Calculated properties

compound, space group, experiment, method, bulk modulus K [GPa]
TiNiCuSi2, I-4m2, -, GGA-PBEsol, 170
CaZrBi2, R-3m, -, HSE12s, 53
orthorhombic hafnium zirconium nitride (HfZr₂N₂), "Immm, No. 71", -, PET-MAD-S 1.6 (machine-learned potential), 171
Ta2MoSi2, P4/mbm, -, PET-OMAD-S (machine-learned potential), 213
Sr4AgAs, P2/m, -, rVV10, 18
monoclinic GaB₃PAs₃, "Cm, No. 8", -, GGA-PBEsol, 121
orthorhombic CaYAg₂Ga₄ intermetallic, "Amm2, No. 38", -, PET-OMat-S (machine-learned potential), 62
LaScAl2, P4/mmm, -, GGA-PBEsol, 65
tetragonal calcium titanium copper germanide (CaTiCu₂Ge), "I4̄m2, No. 119", -, HSE06 hybrid DFT, 83
rhombohedral Ba₂CuAl₂ intermetallic, "R3̄m, No. 166", -, MACE-MPA-0 (machine-learned potential), 13
orthorhombic LaAgInGa₂ intermetallic, "Imm2, No. 44", -, GGA-PBEsol, 77
rhombohedral magnesium zinc oxide (Mg₂Zn₃O₅), "R3m, No. 160", -, GGA-PBEsol, 134
TiIrRuAl6, P4mm, -, PET-OMat-S (machine-learned potential), 104
tetragonal Ta₇Pt intermetallic, "I4/mmm, No. 139", -, GGA-PBEsol, 225
Mg4SiGeO8, I-4, -, rigid-ion Morse (force field), 113
tetragonal In₃P₂Sb, "P4̄m2, No. 115", -, GGA-PBEsol, 57
tetragonal scandium silver sulfide (ScAgS₂), "P4̄2₁m, No. 113", -, PET-MAD-S 1.6 (machine-learned potential), 71
tetragonal TiRhZn intermetallic, "P4mm, No. 99", -, GGA-PBEsol, 159
orthorhombic calcium fluoride, "Pnma, No. 62", bulk modulus 74.5 GPa (PbCl2 type), PET-OMAD-S (machine-learned potential), 76
CdHgTeSe, Cm, -, PET-MAD-S 1.6 (machine-learned potential), 42
Mg3Zr, P4/mmm, -, r2SCAN meta-GGA, 54
TiPtO4, I41md, -, GGA-PBEsol, 244
cubic ZrRh₂Cu intermetallic, "Fm3̄m, No. 225", -, HSE06 hybrid DFT, 189
tetragonal lithium cadmium aluminum selenide (LiCd₂AlSe₄), "I4̄2m, No. 121", -, GGA-PBEsol, 44
tetragonal nickel aluminum silicide (Ni₅Al₄Si), "P4/mmm, No. 123", -, r2SCAN meta-GGA, 183
monoclinic Mg₃Zn₃S₂Te₂Se₂, "Cm, No. 8", -, GGA-PBEsol, 52
monoclinic potassium lanthanum bismuth telluride (K₂LaBiTe₄), "P2/m, No. 10", -, PET-MAD-S 1.6 (machine-learned potential), 27
orthorhombic tantalum zirconium molybdenum carbide (Ta₂ZrMoC₄), "Pmmm, No. 47", -, PET-OMat-S (machine-learned potential), 291
tetragonal Ga₅AsSb₄, "I4̄m2, No. 119", -, GGA-PBEsol, 54
monoclinic Cu₂ZnSiSSe₃, "Cm, No. 8", -, GGA-PBEsol, 78
triclinic KSeO₄, "P1̄, No. 2", -, PBE0, 18
hexagonal TiCd₂ intermetallic, "P6/mmm, No. 191", -, DFT-LDA, 109